Crystal  System  Theory  Remark  Result
Si0.25Ge0.75/Ge0.96875Sn0.03125 on Si0.25Ge0.75(001)  -  HSE06 + spin-orbit coupling  -  band offset CBM(second layer) − CBM(first layer) -0.010 eV; band offset VBM(first layer) − VBM(second layer) -0.323 eV; calculated energy gap of the first layer 0.925 eV; calculated energy gap of the second layer 0.591 eV
2D heterostructure MgAl2S4/HfNI  -  r²SCAN+rVV10  -  interlayer binding energy per unit area 13.89 meV/Å^2; vertical distance between the layers 3.677 Å; interface dipole Δ -0.019 eV
amorphous Hf0.9Zr0.1O2 on GaN  -  dielectric-dependent PBE0  a learned potential made the glass  calculated insulator band gap 6.125 eV
I-42d AgAlSe2 (110)/I-42d AgInS2 (110) interface, coincidence cell 2  -  r²SCAN+rVV10  not checked against measurements  band offset VBM(film) − VBM(substrate) -0.06 eV; band offset CBM(film) − CBM(substrate) 0.93 eV
Al0.5625In0.4375As/GaSb0.625P0.375 heterostructure grown on AlAs0.625Sb0.375(001)  -  HSE06 + spin-orbit coupling  -  band offset CBM(second layer) − CBM(first layer) 0.169 eV; band offset VBM(first layer) − VBM(second layer) -0.713 eV; calculated energy gap of the first layer 1.584 eV; calculated energy gap of the second layer 1.039 eV
Al0.5625Ga0.4375N/Al0.0625Ga0.9375N on AlN(0001)  -  HSE06 + spin-orbit coupling  -  band offset CBM(second layer) − CBM(first layer) -0.621 eV; calculated energy gap of the first layer 4.539 eV; calculated energy gap of the second layer 3.453 eV
I-4 ZnAl2Se4 (001)/R-3m NaTmS2 (10-14) interface  -  r²SCAN+rVV10 with HSE06 band edges  4f levels left out  band offset VBM(film) − VBM(substrate) 0.88 eV; band offset CBM(film) − CBM(substrate) 0.94 eV
Fm-3m NiO (100) with a Cmcm ZrSi (010) overlayer  -  r²SCAN+rVV10 with HSE06 band edges  this method failed a lab check: a barrier's change between two metals on one substrate  Schottky barrier height for electrons 2.62 eV; Schottky barrier height for holes 2.00 eV
P42/mnm CoF2 (110)/I-42d AgAlS2 (110) interface  -  r²SCAN+rVV10  -  work of interfacial separation 0.95 J/m2; shortest distance across the interface 1.76 Å; interface dipole Δ -0.13 eV
a-Ti0.8Zr0.2O1.22N0.52 deposited on 4H-SiC  -  r²SCAN with hybrid band edges  a learned potential made the glass; this method failed a lab check: barrier for electrons  conduction band offset (insulator relative to the semiconductor) -0.726 eV
MoSi2 on ZnTe (001)  -  r²SCAN with HSE06 band edges  this method failed a lab check: a barrier's change between two contacts on one III–V crystal; this method failed a lab check: a barrier's change between two nitrides or other such compounds on Si or Ge  Schottky barrier height for electrons 1.13 eV; Schottky barrier height for holes 0.83 eV
Ca on Ge(001)  -  DFT (r2SCAN)  -  interface energy E_int -2.13 J/m2
PtSn2 on ZnS (001)  -  DFT (r2SCAN)  -  interface energy E_int 0.85 J/m2
I-42d ZnGeP2(101) on I-42d ZnGeAs2(101), fit 2  -  hybrid DFT (HSE06)  not checked against measurements  band offset VBM(film) − VBM(substrate) -0.53 eV; band offset CBM(film) − CBM(substrate) 0.29 eV
amorphous Al0.5Hf0.5O1.07N0.46 on Si  -  dielectric-dependent PBE0  a learned potential made the glass; this method failed its lab check  calculated insulator band gap 4.773 eV
TiNi2Ga on BAs (110)  -  r²SCAN with HSE06 band edges  this method failed its lab check  Schottky barrier height for electrons 1.59 eV; Schottky barrier height for holes 0.17 eV
Mo5Si3 on Si (111), with Ga segregated at the interface  -  r²SCAN with HSE06 band edges  this method failed its lab check  Schottky barrier height for electrons 0.61 eV; Schottky barrier height for holes 0.51 eV
Zn0.5625Mg0.4375S0.6875Se0.3125/ZnSe heterostructure grown on ZnSe(001)  -  HSE06 + spin-orbit coupling  -  band offset CBM(second layer) − CBM(first layer) -0.229 eV; band offset VBM(first layer) − VBM(second layer) -0.701 eV; calculated energy gap of the first layer 3.253 eV; calculated energy gap of the second layer 2.323 eV
Al0.0625In0.9375As/InP heterostructure grown on InAs(001)  -  HSE06 + spin-orbit coupling  -  band offset CBM(second layer) − CBM(first layer) 0.388 eV; band offset VBM(first layer) − VBM(second layer) 0.226 eV; calculated energy gap of the first layer 0.394 eV; calculated energy gap of the second layer 1.008 eV
aluminum occupying Ge or Si lattice sites at the interface of Si0.5Ge0.5 on (110)-oriented silicon  1.19×10¹⁴/cm²  DFT (r2SCAN)  the alloy is an ordered stand-in  dopant segregation energy (interface minus Si bulk) -0.30 eV; E_seg (relative to bulk Si0.5Ge0.5) 0.04 eV; dopant energy difference (Si0.5Ge0.5 interior minus Si interior) -0.34 eV
α-FeSi2 on β-Ga2O3(001)  -  r²SCAN with HSE06 band edges  this method failed its lab check  Schottky barrier height for electrons 0.00 eV; Schottky barrier height for holes 4.19 eV
P-3m1 Ni2In3 (0001)/I4/m Hf5Te4 (110) interface  -  r²SCAN+rVV10  -  work of interfacial separation 1.03 J/m2; shortest distance across the interface 2.85 Å; contact potential V_c 0.86 eV
Al0.9375Ga0.0625As0.9375Sb0.0625/Al0.6875Ga0.3125As0.875Sb0.125 on GaAs(001)  -  HSE06 + spin-orbit coupling  -  band offset CBM(second layer) − CBM(first layer) 0.100 eV; band offset VBM(first layer) − VBM(second layer) -0.262 eV; calculated energy gap of the first layer 1.788 eV; calculated energy gap of the second layer 1.626 eV
Pd2Ga on ZnO(10-10)  -  r²SCAN with HSE06 band edges  this method failed its lab check  Schottky barrier height for electrons 0.06 eV; Schottky barrier height for holes 2.44 eV
Pm-3m TmTl(111) on P-3m1 SrMg2Sb2(0001)  -  r²SCAN+rVV10 with HSE06 band edges  this method failed a lab check: a barrier's change between two metals on one substrate; 4f levels left out  Schottky barrier height for electrons 0.61 eV; Schottky barrier height for holes 0.69 eV
In0.75Al0.0625Ga0.1875As0.6875P0.3125/InP0.875As0.125 heterostructure grown on InP(001)  -  HSE06 + spin-orbit coupling  -  band offset CBM(second layer) − CBM(first layer) 0.135 eV; band offset VBM(first layer) − VBM(second layer) 0.238 eV; calculated energy gap of the first layer 0.861 eV; calculated energy gap of the second layer 1.234 eV
film of largely disordered AlZn on a-HfO2, with 4.5 interfacial O atoms per nm²  -  DFT (r2SCAN)  a learned potential made the glass  workfunction of the detached gate metal 4.814 eV
β-Al0.75In0.5Ga0.75O3/β-Ga1.25Al0.75O3 heterostructure grown on β-Ga2O3(−201)  -  a dielectric-dependent hybrid + spin-orbit coupling  this method failed a lab check: barrier for holes  band offset VBM(first layer) − VBM(second layer) 0.403 eV
monolayer ZrSe2 on Mg(0001)  -  r²SCAN+rVV10 with HSE06 band edges  this method failed a lab check: a barrier's change between two contacts, against spectra  Schottky barrier height for electrons 0.243 eV; Schottky barrier height for holes 0.80 eV
R-3m Al4C3 (0001)/P-3m1 Ge2Sb2Te5 (0001) interface  -  r²SCAN+rVV10 with HSE06 band edges  -  band offset VBM(film) − VBM(substrate) 0.02 eV; band offset CBM(film) − CBM(substrate) 1.83 eV
AuAl2 on CdS (10-10)  -  DFT (r2SCAN)  -  interface energy E_int 0.62 J/m2
P6/mmm MgB2 (0001)/I41/amd TiO2 (112) interface  -  r²SCAN+rVV10  -  shortest distance across the interface 1.45 Å; interface dipole Δ 0.13 eV